First-principles data

Formula & Symmetry & Case & Functional & Atomic volume [A^3/atom] \\
\hline
PdPtB & P2/m & +2.25% biaxial strain in the (001) plane & DFT-PBEsol & 12.8 \\